DFT results

ordered Ni$_3$Ga$_{0.5}$Al$_{0.5}$ (P4/mmm), (001)-plane biaxial strain: -3% by PET-OMat-S (machine-learned potential) -> mean atomic volume 11.0 Å3/atom
Al$_4$AsPSb$_2$ (Pm) by HSE06@PBE -> calculated minimum vertical band gap 1.405 eV
ordered In$_{1.5}$Al$_{0.5}$O$_3$ (R3) by SevenNet-l3i5+D3(BJ) (machine-learned potential) -> mean atomic volume 11.7 Å3/atom
orthorhombic CaTiO3 (Pnma), -1% biaxial strain in the (001) plane by PBEsol -> electron band mass 0.74 m_0
NaAgCl$_2$ (R$\bar{3}$m) by PBE -> unit-cell parameter a 4.037 Å, lattice constant c 19.21 Å, calculated density 3.708 g/cc, mean NN distance 2.820 Å
CoNiCu2 (Pmm2), -1% uniaxial strain along [100] by PBE (remark: doubtful) -> uniaxial normal stress (compression negative) -2.053 GPa
InBAsSb (Pm) by SevenNet-0 (machine-learned potential) -> mean atomic volume 22.9 Å3/atom
rock-salt TiC (Fm-3m) by SCAN -> DOS within ~0.2 eV of E$_F$ 0.129 states/eV per atom, orientationally averaged unscreened plasma frequency 3.846 eV, (ρλ)_avg over directions 23.15 10⁻¹⁶ Ω m²
HfZr$_2$VN$_4$ (Pmm2), at the lattice parameters of HfZr$_2$TiN$_4$ by HSE06 -> calculated band gap E$_g$ 0.00 eV
Pb$_2$TiSnO$_6$ (P4/mmm) by SevenNet-l3i5 (machine-learned potential) (remark: without LO-TO splitting) -> highest Γ-point phonon frequency 733 cm⁻¹
Ba2ZrSnO6 (P4/mmm) by PBE -> mean atomic volume 14.9 Å3/atom
HfTa3C4 (C2/m), +2% biaxial strain in the (100) plane by r2SCAN -> unit-cell parameter a 10.45 Å, cell parameter along the b axis 3.248 Å, lattice constant c 5.623 Å, calculated density 13.62 g/cc, mean NN distance 2.254 Å, shortest Ta–neighbor distance in the first coordination shell 2.239 Å